ZrRh6Ge4 in P-6m2, Sn(Ge) (6-fold site), 12.5% Sn-doped | GGA-PBEsol | mean density of states in a window of roughly ±0.4 eV centred on EF: 0.475 states/eV per atom
Te3As4 in R-3m, neutral Te vacancy (6-fold site), 49-atom cell | DFT-LDA | mean density of states in a window of roughly ±0.4 eV centred on EF: 0.361 states/eV per atom
Ti3ZnN in P63/mmc | HSE06 hybrid DFT | mean density of states in a window of roughly ±0.4 eV centred on EF: 0.283 states/eV per atom
Mn2Fe3Co2Ni3 in Pm, neutral V(Co) (next to 2 Co, 4 Fe, 4 Mn and 2 Ni), calculated in a cell of 30 atoms | GGA-PBEsol (remark: doubtful) | mean density of states in a window of roughly ±0.4 eV centred on EF: 1.184 states/eV per atom | electron spin polarization in an energy window around EF: -4.10 % | total magnetic moment per cell: 28.95 μB | highest spin moment of any atom: 2.396 μB
Zr4Ti3N7 in P-1, neutral V(N) (next to 6 Zr), calculated in a cell of 28 atoms | r2SCAN meta-GGA | mean density of states in a window of roughly ±0.4 eV centred on EF: 0.392 states/eV per atom
coldwellite (Pd3Ag2S), neutral Ag(Pd), calculated in a cell of 24 atoms | r2SCAN meta-GGA | mean density of states in a window of roughly ±0.4 eV centred on EF: 0.312 states/eV per atom
Ba3ScBi2O9 in P-3m1, neutral Sc(Ba) (site 2 of 2), calculated in a cell of 30 atoms | HSE06 hybrid DFT | mean density of states in a window of roughly ±0.4 eV centred on EF: 0.045 states/eV per atom
Y6NiSn2 in P-62m, neutral Ni(Sn), calculated in a cell of 27 atoms | GAM | mean density of states in a window of roughly ±0.4 eV centred on EF: 1.271 states/eV per atom | highest spin moment of any atom: 0.000 μB
IrGe4 in P3_121 | BLYP | mean density of states in a window of roughly ±0.4 eV centred on EF: 0.243 states/eV per atom
Pt5InBi in P4/mmm, neutral V(In), calculated in a cell of 28 atoms | OFR2 | mean density of states in a window of roughly ±0.4 eV centred on EF: 0.546 states/eV per atom
Fe2P-type Pt2Ge in P-62m, Pd substituting for Pt (10-fold site), 8.33% Pd | r2SCAN meta-GGA (remark: doubtful) | mean density of states in a window of roughly ±0.4 eV centred on EF: 0.262 states/eV per atom
AgIn4Bi in Pm | LDA (VWN) | mean density of states in a window of roughly ±0.4 eV centred on EF: 0.417 states/eV per atom